Task: estimate the SevenNet-l3i5 (machine-learned potential) result for hexagonal CoNi6Sb in P-6m2, No. 187.
Answer: Hill shear modulus 63.78 GPa, E_VRH 172.9 GPa, second-order elastic constant C11 290.0 GPa, second-order elastic constant C12 162.1 GPa, second-order elastic constant C13 141.6 GPa and second-order elastic constant C33 322.7 GPa

Q: What does PET-OMat-S (machine-learned potential) give for cubic Au2CdSc in Fm-3m, No. 225?
A: The cell volume per atom is 19.3 Å³/atom.

Task: estimate the DFT-PBEsol result for tetragonal Al2SiTi in I-4m2, No. 119 (on the lattice of ZrAl2Si) (remark: doubtful).
Answer: phonon-limited basal-plane resistivity at 300 K 46.87 micro-ohm cm, 300 K lattice-scattering resistivity along c 110.5 micro-ohm cm, dimensionless electron–phonon coupling λ_el-ph 0.261 and electronic mean free path at T = 300 K 8.035 nm

Q: What does PET-OMat-S (machine-learned potential) give for cubic MnRhSiTi in F-43m, No. 216?
A: The cell volume per atom is 12.8 Å³/atom.

Q: What does BEEF-vdW give for monoclinic Ag4AuSn in C2, No. 5 (-2.4% uniaxial strain along [001]) (remark: doubtful)?
A: The E(ε) − E(0) is 2.567 meV atom⁻¹.

Q: What does DFT-HSE06 give for tetragonal Hf2OZr2 in P4/mmm, No. 123?
A: The second-order elastic constant C33 is 215.0 GPa, the second-order elastic constant C44 is 102.2 GPa, the Poisson's ratio (Voigt–Reuss–Hill average) is 0.245, the aggregate compressional wave velocity V_P is 5.000 km s⁻¹, the transverse elastic wave velocity in the polycrystal is 2.905 km s⁻¹ and the Debye temperature (elastic) is 362.5 K.

Q: What does DFT-PBEsol give for LaBr2Cl in Cmcm?
A: The crystal density is 4.556 g/cm³, the average nearest-neighbour interatomic distance is 2.916 Å, the unit-cell parameter a is 4.145 Å, the b-axis lattice constant is 12.93 Å, the unit cell dimension c is 9.089 Å and the mean bond length at the Cl site for 2-fold coordination is 2.774 Å.

Q: What does DFT-r2SCAN give for orthorhombic CoPt in Pmma, No. 51 (remark: not the ground state)?
A: The E_f is -0.12 eV per atom.
In experiments on CoPt (P4/mmm), the formation enthalpy is -26.8 kJ/mol (ordered).

Q: What does DFT-PBEsol give for Li2AgSn in F-43m (remark: without LO-TO splitting)?
A: The top zone-centre optical mode is 341 cm^-1.

Q: What does DFT-r2SCAN give for Sr4SbAs in P4/mmm?
A: The phonon-limited basal-plane resistivity at 300 K is 33.32 micro-ohm cm, the 300 K lattice-scattering resistivity along c is 30.72 micro-ohm cm, the dimensionless electron–phonon coupling λ_el-ph is 0.224 and the electronic mean free path at T = 300 K is 9.173 nm.

Task: estimate the DFT (LDA) result for monoclinic BrI2Sc in C2/m, No. 12.
Answer: bulk elastic modulus 22 GPa

Q: What does r2SCAN+rVV10 give for cubic FeOSc3 in Pm-3m, No. 221?
A: The cell volume per atom is 16.3 Å³/atom.

Q: What does DFT-PBEsol give for rhombohedral Cd2Hg2SeTe3 in R3m, No. 160 (remark: without LO-TO splitting)?
A: The top zone-centre optical mode is 179 cm^-1.

Task: estimate the DFT (LDA) result for rhombohedral HfN2TiZr in R3m, No. 160.
Answer: calculated band gap 0.00 eV

Task: estimate the DFT-PBEsol result for tetragonal Al4Cu5Hf in P4/mmm, No. 123.
Answer: cell volume per atom 13.5 Å³/atom

Task: estimate the AM05 result for rhombohedral C2TaV2 in R-3m, No. 166.
Answer: cell volume per atom 10.9 Å³/atom

Q: What does DFT-r2SCAN give for trigonal HgSe2Te2Zn3 in P3m1, No. 156 (+3% uniaxial strain along [11-20])?
A: The wavenumber of the lowest-lying optical phonon at the Brillouin zone centre (negative if imaginary) is 21.28 cm^-1.

Task: estimate the HSE12s result for tetragonal Na2PSe4Tl in I-42m, No. 121 (at 4 GPa).
Answer: wavenumber of the lowest-lying optical phonon at the Brillouin zone centre (negative if imaginary) 15.62 cm^-1

Q: What does DFT-r2SCAN give for ilmenite-type CaPbO3 in R-3 (remark: doubtful)?
A: The direction-averaged hole mass m_h (harmonic mean) is 2.697 m0.

Q: What does DFT-HSE06 give for tetragonal Al5RhW4 in P4/m, No. 83 (remark: doubtful: it includes the strain energy of another functional's geometry)?
A: The E_f is -0.07 eV per atom.

Q: What does HSE12s give for tetragonal CdMgN2Rh2 in P4/mmm, No. 123?
A: The cell volume per atom is 13.5 Å³/atom.

Q: What does DFT-r2SCAN give for tetragonal AgLaOSe in P4/nmm, No. 129 (+2% uniaxial strain along [001], other dimensions held)?
A: The average nearest-neighbour interatomic distance is 2.594 Å, the shortest bond length from O to its first coordination sphere is 2.396 Å and the maximum distance from O to its first-shell neighbors is 2.396 Å.

Task: estimate the DFT-r2SCAN result for tetragonal AuPd3Zn4 in P4/mmm, No. 123.
Answer: crystal density 11.24 g/cm³, average nearest-neighbour interatomic distance 2.651 Å, unit-cell parameter a 2.916 Å, unit cell dimension c 13.52 Å and Pd-site bond length averaged over the 12 nearest neighbours 2.729 Å

Q: What does DFT-PBEsol give for tetragonal Ni8V in I4/mmm, No. 139 (remark: without LO-TO splitting)?
A: The top zone-centre optical mode is 290 cm^-1.